Simulation summary

## Zr3N2O3 (Cmcm)
HSE06 results
calculated minimum vertical band gap: 4.205 eV

## wurtzite CdSe (P63mc), -2.25% uniaxial strain along [11-20], other dimensions held
mBJ results
calculated minimum vertical band gap: 1.939 eV
lab value: unstrained CdSe (hexagonal, P63mc): band gap = 1.7 eV

## cubic Cu2As (copper arsenide) (No. 225)
HSE06 results
remark: without LO-TO splitting
highest Γ-point phonon frequency: 198 cm⁻¹

## trigonal Ge3Si2C (No. 156)
LDA results
remark: without LO-TO splitting
highest Γ-point phonon frequency: 762 cm⁻¹